DFT results

HfSc3Ta4Ga4 (space group I4mm), -3% uniaxial strain along [100] by r2SCAN+D3(BJ)-ATM (remark: doubtful) -> strain energy Es 15.07 meV atom⁻¹
Ga5PAs3Sb (space group R3m), +2.25% uniaxial strain along [11-20] by N12 -> strain energy Es 3.234 meV atom⁻¹, tension-positive uniaxial stress 2.167 GPa